DFT results

## Ga in Cu at 850 K
r2SCAN results
free energy of grain boundary segregation: -0.231 eV
minimum segregation energy: -0.296 eV
volume change per dissolved impurity atom: 2.93 Å3

## antimony in copper at 450 K
r2SCAN results
free energy of grain boundary segregation: -0.733 eV
minimum segregation energy: -1.09 eV
volume change per dissolved impurity atom: 11.6 Å3

## silicon in copper at 650 K
r2SCAN results
free energy of grain boundary segregation: -0.412 eV
minimum segregation energy: -0.515 eV
volume change per dissolved impurity atom: 0.768 Å3

## iridium in nickel at 650 K
r2SCAN results
free energy of grain boundary segregation: -0.203 eV
minimum segregation energy: -0.434 eV
volume change per dissolved impurity atom: 4.86 Å3

## Ge in Cu at 500 K
r2SCAN results
free energy of grain boundary segregation: -0.398 eV
minimum segregation energy: -0.565 eV
volume change per dissolved impurity atom: 3.68 Å3

## Mg in Al at 450 K
r2SCAN results
free energy of grain boundary segregation: -0.335 eV
minimum segregation energy: -0.421 eV
volume change per dissolved impurity atom: 5.55 Å3

## silicon in silver at 600 K
r2SCAN results
free energy of grain boundary segregation: -0.512 eV
minimum segregation energy: -0.651 eV
volume change per dissolved impurity atom: -2.76 Å3

## carbon in aluminum at 400 K
r2SCAN results
free energy of grain boundary segregation: -0.513 eV
minimum segregation energy: -0.771 eV
volume change per dissolved impurity atom: 6.55 Å3

## sulfur in aluminum at 850 K
r2SCAN results
free energy of grain boundary segregation: -1.03 eV
minimum segregation energy: -1.35 eV
volume change per dissolved impurity atom: 6.94 Å3

## germanium in nickel at 850 K
r2SCAN results
free energy of grain boundary segregation: -0.365 eV
minimum segregation energy: -0.467 eV
volume change per dissolved impurity atom: 2.22 Å3

## Ag in Cu at 900 K
r2SCAN results
free energy of grain boundary segregation: -0.344 eV
minimum segregation energy: -0.613 eV
volume change per dissolved impurity atom: 6.21 Å3

## zirconium in nickel at 900 K
r2SCAN results
free energy of grain boundary segregation: -1.08 eV
minimum segregation energy: -1.24 eV
volume change per dissolved impurity atom: 9.91 Å3